Computed values

the dissociation of ZrFCl3 into ZrCl3 and F in the gas phase was studied in PBE0-D3(BJ)//ωB97X-D3(BJ) (remark: not checked against measurements), where its bond dissociation energy at 0 K equals 6.37 eV.

Within ωB97M(2) with measured sublimation enthalpies, the reaction Ru(tmm)(CO)3(g) + 1/4 chd(g) → Ru(s) + 2/3 C6H6(g) + CH3CCH(g) + 3/2 CO2(g) (chd: 1,3-cyclohexadiene, tmm: trimethylenemethane) (remark: the same calculation in ωB97M-V missed its lab check) is found to have a reaction enthalpy at 298 K of 0.55 eV.

The etch step HCl(g) → Cl (on 1 Ga) + H (on 1 O) (HCl splitting its H-Cl bond, starting over Zn and O) on amorphous InGaZnO4 surface with 6.9 OH nm⁻² (in-plane supercell area: 1.16 nm2) was studied in ωB97M-V//r²SCAN+rVV10 (remark: not checked against measurements; one patch of a glass that a learned potential made; other bonds change too; the surface is metastable, as it has a lower form), where its energy of the same dissociation (from the separated reactants to its lowest product found, which may be bonded otherwise than in the equation) equals -1.73 eV.

the gas-phase reaction Sr(triaz)2 → Sr(triaz) + triaz (triaz: 1,3-diisopropyltriazenido) was studied in PBE0-D3(BJ) (remark: not checked against measurements), where its bond dissociation enthalpy at 298 K equals 378.9 kJ/mol and its reaction entropy at 298 K and 1 bar equals 196 J/(mol K).

Within a collision-limit estimate on PBE0-D3(BJ), the gas-phase reaction Sn(NMe2)3(OH) → Sn(NMe2)2(OH) + NMe2 (remark: not checked against measurements) is found to have a log10 of an upper bound on the high-pressure rate constant in s⁻¹ (200 °C) of -3.2, a log10 of an upper bound on the high-pressure rate constant in s⁻¹ (300 °C) of 0.9 and a log10 of an upper bound on the high-pressure rate constant in s⁻¹ (400 °C) of 3.7.

the wet-etch step in which aqueous HF2⁻ breaks the Si-O bond of the SiO2 cluster model Si(OH)3-OSiH3 (associative attack at 1 molar etchant, with 2 more water molecules included explicitly) was studied in PBE0-D3(BJ)/SMD//B3LYP-D4 (remark: this method missed its lab check), where its Gibbs energy of the reactant complex relative to the separated reactants (25 °C) equals -3.1 kJ/mol, its Gibbs energy of the first transition state relative to the separated reactants (Si-F forms, 25 °C) equals 44.9 kJ/mol, its Gibbs energy of the first intermediate relative to the separated reactants (adduct, 25 °C) equals 29.7 kJ/mol, its Gibbs energy of the second transition state relative to the separated reactants (H transfer, 25 °C) equals 39.4 kJ/mol, its Gibbs energy of the second intermediate relative to the separated reactants (adduct, 25 °C) equals 38.8 kJ/mol and its Gibbs energy of the third transition state relative to the separated reactants (Si-O breaks, 25 °C) equals 46.3 kJ/mol.

Within G0W0@r²SCAN + r²SCAN relaxation energies, arsenic at the aluminum position in Al3YN4 [Cm] (chemically ordered alloy, 2a site, 4 N neighbors, mean bond length 1.96 Å) (remark: a charge may not be stable; the host's gap may be too narrow; not converged with the cell's size; not checked against measurements) is found to have a transition level above valence band (-2/-3) of 3.69 eV.

O vacancy in amorphous In–Ga–O with a cation ratio In:Ga of 1:5 (realization no. 2 of the 180-atom cell) was studied in HSE06 + transition-state theory with r²SCAN prefactors (remark: a learned potential made the glass; not checked against measurements), where its log10 of the defect's diffusivity in cm²/s (charge +2, at 100 °C) equals -22.8, its log10 of the defect's diffusivity in cm²/s (charge +2, at 200 °C) equals -18.4, its log10 of the defect's diffusivity in cm²/s (charge +2, at 300 °C) equals -15.6 and its log10 of the defect's diffusivity in cm²/s (charge +2, at 400 °C) equals -13.6.